First-principles data

- Ti5Zn3 in P4/mmm, no. 123: DFT (r2SCAN) interband ε2 (3 eV) 12, interband ε2 (5 eV) 5.7